{"compound": "NdP5", "space_group": "P21/m", "system": "(010) surface, ending in half a plane of NdP over P", "method": "r²SCAN", "specific surface energy [J m⁻²]": 0.90}
{"compound": "(11-20)-oriented 2H-GaSb surface", "system": "GaSb termination above GaSb, from the bulk band edges", "experiment": "GaSb (zinc blende, F-43m): electron affinity 4.06 eV", "method": "r2SCAN+rVV10", "conduction band minimum below the vacuum level [eV]": 4.05}
{"compound": "(21-30)-oriented 2H-AgInO2 surface", "space_group": "No. 194", "system": "AgO2 termination above 2 In, from the bulk band edges", "method": "r²SCAN", "ionization potential [eV]": 5.34}
{"compound": "(103)-oriented BaFe2P2 surface", "space_group": "No. 139", "system": "Fe termination above P", "method": "r²SCAN", "work function Φ [eV]": 3.34}